{"formula": "NH3* → NH2* + H* on Mo(110) already carrying 7.1 × 10¹⁴ F adatoms/cm²", "case": "surface cell area 1.12 nm²", "xc": "harmonic transition-state theory on r2SCAN+rVV10//rev-vdW-DF2", "remark": "the same calculation in rev-vdW-DF2 missed its lab check on clean surfaces' barriers; the barrier may be too high, as the path starts above the reactants' lowest state; the layer rearranges into a higher form than its reference, and a lower one may exist", "log10 of the forward rate coefficient in s⁻¹ at 200 °C": 4.7, "log10 of the forward rate coefficient in s⁻¹ at 300 °C": 6.1, "log10 of the forward rate coefficient in s⁻¹ at 400 °C": 7.1, "base-10 logarithm of the per-site reverse rate constant in s⁻¹ at 300 °C and unit coverages": 1.2}
{"formula": "F⁻ + CF2ICF2⁺ ion-pair channel of gas-phase C2F5I under electron impact", "case": "parent molecule: pentafluoroiodoethane", "xc": "r2SCAN-D4//ωB97X-D3(BJ)", "remark": "not checked against measurements", "thermochemical threshold at 0 K [eV]": 10.21}
{"formula": "Al2O3 (amorphous)", "case": "reaction Al-O + H2O → Al-OH + H-O of one molecule with one Al-O bond, attack at the Al of one AlO4 unit, 1.79 Å bond taken as typical, leaving O shared by 3 Al at 125° and 134° to this bond", "xc": "PBE0-D3(BJ) on r2SCAN+rVV10 geometries", "remark": "not checked against measurements; a learned potential made the glass; other bonds change too; the search is unsure in glasses with a metal", "pre-reactive complex energy relative to the separated reactants (free molecule and empty glass) [eV]": 0.10}
{"formula": "amorphous In-Ga-Zn oxide (In:Ga:Zn = 2:2:1)", "case": "O atom (bonded to 2 Ga and 1 Zn at 1.80 to 1.99 Å), defect-free, quenched sample 4", "xc": "r2SCAN with semicore states", "remark": "such values missed their lab check; a learned potential made the glass", "¹⁷O NMR quadrupolar coupling parameter C_Q [MHz]": 4.82}